Calculated properties

La on Hf's site near the interface of monoclinic HfO2(001) on amorphous SiO2, distance from interface 2 into m-HfO$_{2}$: 0.9 Å, site bonded to 7 oxygen atoms; HSE06 hybrid DFT (remark: one site in one model; a metastable level; this method missed its lab check); defect level (0/-1) measured from the valence band edge of monoclinic HfO$_{2}$: 1.46 eV; (0/-1) CTL below the CBM of m-HfO$_{2}$: 4.22 eV; 0/-1 CTL referenced to the VBM of amorphous SiO$_{2}$: 2.07 eV; trap level (0/-1) below E$_{C}$ of a-SiO$_{2}$: 5.40 eV